Relaxed structures from a DFT study of the Al vacancy at the As core of the 90° Shockley partial in AlAs (F-43m)

They can include metastable forms and reference structures, such as a clean host or a free molecule. Learned potentials proposed many of the starting structures, and made any amorphous part.

The defect in the dipole's cell (Al287As288, charge -1, net moment 2 μB), relaxed in r2SCAN:
575
Lattice="19.6482 -19.728 0.0167 22.0094 19.728 -0.0284 0 0 16.0645" pbc="T T T"
Al 22.725 -16.021 0.011
As 10.985 -10.296 0.012
As 20.344 -6.995 0.004
As 27.248 -6.978 0.007
Al 22.667 -6.16 0.003
Al 29.559 -6.163 0.028
Al 8.621 -6.128 0.011
As 36.281 -3.806 -0.007
As 8.537 -3.659 0.013
As 22.803 -3.698 0.002
As 29.659 -3.705 0.027
Al 3.817 -2.864 0.008
Al 18.217 -2.884 0
Al 25.131 -2.855 -0.004
As 18.567 -0.436 -0.004
Al 1.099 0.413 0.008
As 21.186 2.87 -0.004
Al 30.613 3.563 0.044
Al 16.671 3.746 -0.003
Al 23.523 3.71 -0.005
As 30.641 6.079 0.019
As 16.736 6.186 0.006
As 23.632 6.17 -0.001
Al 32.977 6.927 -0.015
Al 19.043 6.993 0.001
Al 25.966 6.987 0.002
As 12.154 9.437 -0.008
As 19.063 9.442 0.008
As 26.001 9.454 -0.003
Al 14.457 10.234 0.029
Al 21.365 10.279 -0.004
Al 28.33 10.278 0.006
As 21.326 12.737 -0.008
As 28.307 12.75 -0.01
Al 16.721 13.49 0
Al 23.631 13.566 -0.014
As 3.447 -0.416 0.071
Al 7.991 0.432 0.052
As 14.43 12.67 0.074
Al 14.076 0.63 0.163
Al 31.978 -2.88 0.255
As 32.575 -0.489 0.677
Al 11.515 0.642 1.536
As 34.791 -0.642 1.793
As 12.255 -3.604 1.868
Al 24.372 0.424 1.945
Al 39.284 0.41 1.937
As 10.955 2.982 1.935
As 16.956 -16.859 1.994
Al 19.266 -16.028 2.007
As 19.163 -13.567 2.009
As 26.061 -13.516 1.992
Al 14.461 -12.789 2.008
Al 21.473 -12.741 2.011
As 14.471 -10.298 2.008
As 21.45 -10.281 2.009
As 28.337 -10.264 2
Al 16.806 -9.465 2.013
Al 30.651 -9.502 2.013
Al 9.827 -9.424 2.023
Al 23.756 -9.444 2.012
As 30.648 -7.074 2.02
As 16.858 -6.99 2.018
As 23.796 -6.989 2.011
As 9.84 -6.923 2.017
Al 19.198 -6.171 2.013
Al 26.108 -6.171 2.009
Al 12.19 -6.096 1.953
As 5.041 -3.667 2.022
As 19.336 -3.706 2.018
As 26.212 -3.714 2.005
Al 35.16 -3.053 2.029
Al 14.685 -2.855 1.982
Al 21.681 -2.866 2.006
Al 28.526 -2.91 2.012
As 28.866 -0.46 1.954
As 22.013 -0.415 1.993
Al 4.655 0.428 2.047
Al 17.507 0.415 2.014
As 4.227 2.873 1.997
As 17.746 2.869 2.007
As 24.68 2.876 1.998
Al 34.161 3.536 1.989
Al 20.063 3.701 2.006
Al 27.052 3.676 2.005
Al 6.482 3.768 1.969
Al 13.233 3.819 2.004
As 27.134 6.148 2.006
As 34.139 6.052 1.989
As 13.288 6.245 2.009
As 20.171 6.158 2.009
Al 29.489 6.939 2.032
Al 8.706 7.029 1.961
Al 15.603 6.996 2.019
Al 22.485 6.996 2.007
As 15.609 9.434 2.034
As 29.513 9.434 2.01
As 22.521 9.458 2.006
Al 17.909 10.253 2.017
Al 24.84 10.289 2.003
As 17.87 12.699 2.017
As 24.815 12.755 1.997
Al 20.155 13.55 1.999
Al 27.135 13.594 1.999
As 20.041 16.005 1.982
Al 22.322 16.85 1.977
As 21.976 19.302 1.971
Al 32.942 -6.288 2.126
Al 7.365 -2.792 2.054
As 15.186 -0.426 2.058
As 31.738 2.752 2.127
As 7.054 -0.337 2.171
As 32.899 -3.869 2.268
Al 31.164 0.318 2.452
As 11.811 -0.416 3.747
Al 11.186 -2.803 3.936
As 38.133 -0.431 3.924
Al 27.722 0.412 3.905
Al 35.745 0.388 3.868
As 20.434 -16.855 4.013
Al 22.732 -16.025 4.023
As 15.67 -13.581 4.013
As 22.624 -13.568 4.019
Al 17.993 -12.753 4.016
Al 24.919 -12.735 4.017
As 10.99 -10.29 4.027
As 17.978 -10.287 4.016
As 24.885 -10.285 4.018
Al 20.3 -9.461 4.018
Al 27.187 -9.48 4.013
Al 13.315 -9.423 4.009
As 20.348 -6.999 4.017
As 27.192 -7.044 4.02
As 13.34 -6.926 3.993
Al 29.509 -6.317 4.028
Al 22.666 -6.162 4.017
Al 15.699 -6.136 4.022
Al 8.684 -6.026 4.03
As 29.498 -3.903 4.017
As 15.802 -3.661 4.032
As 22.797 -3.703 4.014
As 8.71 -3.503 4.037
Al 3.796 -2.87 4.019
Al 18.19 -2.865 4.021
Al 25.122 -2.874 4.009
As 3.451 -0.417 4.006
As 25.408 -0.419 3.985
Al 1.117 0.418 3.983
Al 20.901 0.417 4.021
As 28.206 2.842 4.034
As 35.439 2.839 3.987
As 14.321 2.879 3.983
As 21.194 2.87 4.011
As 7.555 3.019 4.004
Al 16.625 3.698 4.017
Al 23.53 3.706 4.005
Al 37.775 3.679 3.972
Al 9.844 3.811 3.988
As 9.851 6.248 3.966
As 16.717 6.152 4.025
As 23.643 6.172 4.01
Al 32.988 6.938 4.002
Al 12.15 7.034 4.017
Al 19.026 6.973 4.017
Al 25.977 6.998 4.009
As 19.054 9.425 4.019
As 12.147 9.465 4.022
As 26.021 9.472 4.007
Al 21.356 10.27 4.013
Al 28.355 10.31 4.011
As 21.318 12.728 4.006
As 28.361 12.801 4.001
Al 16.727 13.493 4.038
Al 23.622 13.56 4
As 23.504 16.018 3.986
Al 18.884 16.846 3.985
As 36.296 -3.789 4.056
As 18.54 -0.416 4.062
Al 14.091 0.418 4.075
Al 30.627 3.607 4.121
As 30.643 6.099 4.069
Al 14.466 10.217 4.053
As 14.45 12.645 4.097
Al 31.719 -3.031 4.267
Al 8.038 0.622 4.279
As 31.183 -0.624 4.82
Al 10.347 0.62 5.41
As 28.875 -0.608 5.808
As 34.819 -0.486 5.925
Al 39.31 0.413 5.929
As 16.951 -16.86 6.015
Al 19.267 -16.033 6.024
As 19.161 -13.571 6.028
As 26.057 -13.517 6.04
Al 14.506 -12.741 6.024
Al 21.472 -12.747 6.03
As 14.491 -10.264 6.015
As 21.443 -10.286 6.029
As 28.337 -10.263 6.023
Al 16.824 -9.45 6.023
Al 23.75 -9.454 6.025
Al 9.83 -9.419 6.035
As 16.871 -6.983 6.018
As 23.78 -7.001 6.029
As 9.842 -6.921 6.035
Al 19.208 -6.166 6.024
Al 26.092 -6.203 6.031
Al 12.19 -6.079 6.021
As 26.168 -3.755 6.032
As 5.011 -3.701 6.018
As 19.346 -3.706 6.019
As 12.251 -3.585 6.027
Al 28.482 -3.027 6.021
Al 21.689 -2.867 6.024
Al 35.131 -2.949 6.038
Al 7.32 -2.813 6.031
As 22.029 -0.418 6.021
Al 24.361 0.437 6.01
As 4.209 2.877 6.023
As 10.977 2.947 5.95
As 17.74 2.863 6.024
As 24.671 2.887 6.02
Al 13.261 3.748 6
Al 20.058 3.692 6.017
Al 27.033 3.7 6.017
Al 34.274 3.675 6.035
Al 6.475 3.763 6.037
As 34.192 6.147 6.015
As 13.286 6.195 6.01
As 20.169 6.152 6.022
As 27.127 6.168 6.023
Al 8.707 7.024 5.989
Al 15.592 6.983 6.038
Al 22.483 6.989 6.016
As 22.518 9.45 6.017
As 29.508 9.46 6.026
Al 17.912 10.236 6.031
Al 24.835 10.278 6.013
As 17.884 12.68 6.032
As 24.803 12.74 6.006
Al 20.163 13.551 6.014
Al 27.121 13.57 6.002
As 20.049 16.011 5.996
Al 22.333 16.855 5.996
As 22.021 19.314 5.971
Al 30.648 -9.483 6.05
As 30.645 -7.05 6.061
Al 32.951 -6.285 6.119
Al 14.665 -2.806 6.063
As 6.749 -0.411 6.104
Al 4.472 0.415 6.059
Al 17.38 0.417 6.077
Al 29.475 6.976 6.05
As 15.608 9.425 6.061
As 32.91 -3.852 6.21
As 14.996 -0.357 6.196
As 31.94 2.824 6.156
Al 32.6 0.44 6.501
As 10.215 -0.41 7.689
Al 10.836 -2.794 7.938
Al 27.963 0.419 7.948
Al 35.964 0.384 7.891
As 20.427 -16.856 8.037
Al 22.721 -16.022 8.044
As 15.676 -13.569 8.037
As 22.628 -13.56 8.04
Al 17.999 -12.744 8.039
Al 24.915 -12.692 8.035
As 10.989 -10.278 8.048
As 17.978 -10.276 8.037
As 24.899 -10.244 8.036
Al 20.301 -9.453 8.038
Al 13.324 -9.443 8.029
Al 27.209 -9.437 8.031
As 13.37 -6.964 8.007
As 20.347 -6.988 8.038
As 27.238 -6.986 8.042
Al 15.72 -6.159 8.03
Al 22.669 -6.157 8.039
Al 8.612 -6.133 8.045
As 36.288 -3.803 8.023
As 8.52 -3.673 8.048
As 15.856 -3.699 8.025
As 22.805 -3.693 8.037
Al 3.817 -2.864 8.039
Al 18.219 -2.876 8.033
Al 25.135 -2.857 8.038
As 18.587 -0.433 8.024
As 25.564 -0.411 7.966
As 38.279 -0.439 7.969
Al 1.106 0.416 8.043
Al 20.909 0.42 8.017
As 35.466 2.822 8.036
As 7.622 2.883 8.013
As 21.19 2.872 8.027
As 28.238 2.865 8.004
As 14.402 3.017 8.021
Al 23.521 3.713 8.024
Al 37.789 3.691 8.013
Al 9.871 3.782 7.961
Al 16.687 3.763 8.034
As 9.849 6.224 7.988
As 16.753 6.201 8.043
As 23.631 6.172 8.028
Al 12.154 7.005 8.019
Al 19.053 7 8.034
Al 25.962 6.991 8.029
Al 32.987 6.953 8.03
As 12.152 9.441 8.032
As 19.071 9.447 8.039
As 25.997 9.456 8.026
Al 21.371 10.281 8.028
Al 28.324 10.284 8.03
As 21.33 12.738 8.022
As 28.299 12.749 8.019
Al 16.726 13.483 8.031
Al 23.635 13.567 8.017
As 23.521 16.025 8.005
Al 18.89 16.826 8.008
Al 29.55 -6.189 8.066
As 29.62 -3.728 8.069
As 3.447 -0.416 8.105
Al 7.924 0.407 8.075
Al 30.643 3.622 8.12
As 30.646 6.114 8.054
Al 14.457 10.236 8.07
As 14.43 12.679 8.122
Al 31.946 -2.998 8.289
Al 13.973 0.62 8.285
As 32.493 -0.591 8.799
Al 11.647 0.614 9.388
As 34.8 -0.623 9.788
As 12.262 -3.584 9.889
As 16.971 -16.854 10.043
Al 19.279 -16.023 10.049
As 19.169 -13.563 10.047
As 26.063 -13.517 10.026
Al 14.468 -12.782 10.048
Al 21.478 -12.737 10.048
As 14.475 -10.292 10.042
As 21.454 -10.276 10.045
As 28.339 -10.255 10.035
Al 16.81 -9.461 10.047
Al 23.761 -9.439 10.047
As 16.861 -6.987 10.05
As 23.801 -6.982 10.046
As 9.845 -6.914 10.05
Al 19.2 -6.167 10.048
Al 26.114 -6.163 10.049
Al 12.194 -6.074 9.982
As 26.224 -3.705 10.047
Al 21.685 -2.861 10.043
Al 14.704 -2.826 10.014
As 28.893 -0.451 10.007
As 22.029 -0.411 10.023
Al 24.387 0.427 9.982
Al 39.324 0.419 10.003
As 4.223 2.872 10.031
As 10.964 2.938 9.955
As 17.766 2.867 10.039
As 24.681 2.881 10.022
Al 20.071 3.703 10.041
Al 27.05 3.684 10.028
Al 6.48 3.763 9.996
Al 13.227 3.808 10
As 34.145 6.064 10.029
As 13.292 6.24 10.04
As 20.178 6.16 10.042
As 27.131 6.158 10.03
Al 8.707 7.034 9.992
Al 15.602 6.998 10.048
Al 22.489 6.998 10.04
As 22.523 9.46 10.038
As 29.509 9.462 10.037
Al 17.913 10.25 10.046
Al 24.841 10.29 10.036
As 17.877 12.695 10.045
As 24.813 12.754 10.03
Al 20.162 13.546 10.032
Al 27.133 13.592 10.032
As 20.051 16.001 10.015
Al 22.331 16.848 10.012
As 22.006 19.303 10.017
Al 30.653 -9.489 10.052
Al 9.829 -9.412 10.06
As 30.65 -7.056 10.065
As 5.035 -3.671 10.056
As 19.34 -3.702 10.051
Al 35.159 -3.053 10.051
Al 28.538 -2.897 10.079
Al 7.358 -2.796 10.089
As 15.276 -0.428 10.084
Al 4.645 0.426 10.09
Al 17.551 0.408 10.058
Al 34.176 3.553 10.058
Al 29.476 6.976 10.054
As 15.612 9.437 10.07
Al 32.942 -6.263 10.176
As 7.028 -0.346 10.216
As 31.747 2.784 10.169
As 32.892 -3.833 10.345
Al 31.148 0.382 10.628
As 11.798 -0.396 11.699
As 38.127 -0.442 11.942
Al 24.927 -12.725 12.049
Al 27.201 -9.453 12.047
Al 13.313 -9.422 12.043
As 13.341 -6.926 12.021
As 22.804 -3.699 12.049
Al 11.198 -2.772 11.954
As 25.426 -0.412 12.02
Al 35.71 0.321 12.006
Al 1.13 0.419 12.038
Al 14.087 0.4 12.037
Al 27.751 0.417 11.977
As 35.438 2.792 12.03
As 14.321 2.869 11.991
As 21.201 2.872 12.047
As 28.19 2.86 12.048
As 7.559 3.014 12.03
Al 16.621 3.693 12.033
Al 23.536 3.708 12.038
Al 37.76 3.664 12.017
Al 9.85 3.807 11.971
As 9.852 6.247 11.993
As 23.646 6.173 12.043
Al 32.983 6.937 12.044
Al 12.149 7.037 12.038
Al 19.027 6.973 12.047
Al 25.979 7 12.042
As 26.022 9.474 12.04
Al 21.358 10.269 12.046
Al 28.354 10.316 12.047
As 21.32 12.727 12.041
As 28.362 12.807 12.035
Al 23.624 13.559 12.035
As 23.506 16.017 12.024
Al 18.885 16.841 12.014
As 20.443 -16.853 12.056
Al 22.739 -16.021 12.06
As 15.663 -13.593 12.05
As 22.632 -13.562 12.055
Al 17.987 -12.758 12.053
As 10.99 -10.289 12.061
As 17.976 -10.29 12.05
As 24.898 -10.271 12.051
Al 20.298 -9.461 12.052
As 20.35 -6.998 12.051
As 27.22 -7.009 12.056
Al 22.669 -6.158 12.052
Al 29.537 -6.249 12.074
Al 15.7 -6.14 12.055
Al 8.686 -6.02 12.061
As 29.573 -3.819 12.074
As 36.302 -3.799 12.072
As 15.808 -3.668 12.061
As 8.719 -3.499 12.065
Al 3.798 -2.872 12.055
Al 18.194 -2.864 12.055
Al 25.13 -2.864 12.053
As 3.466 -0.417 12.064
As 18.582 -0.42 12.104
Al 20.928 0.418 12.061
As 16.72 6.148 12.052
As 30.626 6.148 12.078
As 19.056 9.425 12.052
As 12.149 9.468 12.054
Al 14.464 10.226 12.084
As 14.45 12.654 12.135
Al 16.73 13.493 12.061
Al 30.592 3.668 12.153
Al 8.047 0.617 12.303
Al 31.777 -2.845 12.372
As 31.444 -0.36 13.044
Al 10.382 0.633 13.383
As 28.976 -0.532 13.852
As 34.589 -0.547 13.922
As 14.476 -10.293 14.045
Al 12.19 -6.085 14.048
As 12.251 -3.591 14.047
Al 24.366 0.433 14.047
Al 39.282 0.395 13.969
As 10.967 2.959 13.959
Al 34.177 3.546 14.05
Al 27.028 3.7 14.047
Al 13.245 3.753 13.983
As 34.153 6.067 14.042
As 13.286 6.195 14.033
Al 8.711 7.028 14.012
Al 24.837 10.277 14.049
As 24.805 12.74 14.042
Al 20.159 13.552 14.047
Al 27.124 13.571 14.038
As 20.044 16.009 14.031
Al 22.326 16.854 14.03
As 22.005 19.312 14.006
As 16.947 -16.871 14.051
Al 19.26 -16.037 14.059
As 19.159 -13.574 14.061
As 26.063 -13.514 14.072
Al 14.468 -12.781 14.055
Al 21.47 -12.745 14.062
As 21.448 -10.283 14.061
As 28.341 -10.258 14.055
Al 16.81 -9.467 14.056
Al 30.648 -9.474 14.079
Al 9.829 -9.421 14.069
Al 23.755 -9.445 14.056
As 16.865 -6.997 14.051
As 23.794 -6.99 14.06
As 30.648 -7.042 14.094
As 9.842 -6.921 14.065
Al 32.944 -6.251 14.15
Al 19.203 -6.174 14.057
Al 26.108 -6.177 14.065
As 5.017 -3.699 14.054
As 19.344 -3.712 14.053
As 26.206 -3.727 14.065
Al 21.687 -2.87 14.057
Al 28.52 -2.94 14.062
Al 35.16 -2.9 14.052
Al 7.331 -2.818 14.057
Al 14.663 -2.833 14.088
As 22.036 -0.422 14.064
Al 4.505 0.419 14.11
Al 17.399 0.417 14.092
As 31.804 2.753 14.1
As 4.222 2.878 14.059
As 17.73 2.863 14.051
As 24.668 2.885 14.053
Al 20.057 3.693 14.05
Al 6.486 3.767 14.061
As 20.168 6.152 14.055
As 27.126 6.168 14.057
Al 15.592 6.982 14.058
Al 22.485 6.988 14.05
Al 29.474 6.975 14.088
As 15.608 9.423 14.087
As 22.518 9.449 14.052
As 29.507 9.461 14.062
Al 17.91 10.239 14.061
As 17.881 12.682 14.063
As 6.799 -0.409 14.162
As 15 -0.376 14.172
As 32.934 -3.831 14.259
As 10.356 -0.386 15.725
Al 35.818 0.3 15.837
Al 27.954 0.407 15.939
As 13.366 -6.974 16.036
Al 10.867 -2.811 15.975
As 25.553 -0.413 16.007
As 38.201 -0.442 15.983
As 35.426 2.768 16.044
As 7.631 2.892 16.048
As 28.205 2.854 16.044
As 14.346 3.029 16.047
Al 37.739 3.661 16.031
Al 9.872 3.795 15.97
As 9.852 6.23 16.018
Al 12.157 7.004 16.043
As 23.519 16.025 16.038
Al 18.873 16.834 16.038
As 20.431 -16.857 16.068
As 15.658 -13.592 16.064
As 22.63 -13.559 16.07
Al 17.982 -12.757 16.068
Al 24.916 -12.689 16.064
As 17.971 -10.287 16.068
As 24.902 -10.24 16.066
Al 13.317 -9.457 16.057
Al 20.295 -9.46 16.068
Al 27.213 -9.43 16.061
Al 15.716 -6.169 16.062
As 15.851 -3.705 16.059
Al 20.898 0.418 16.052
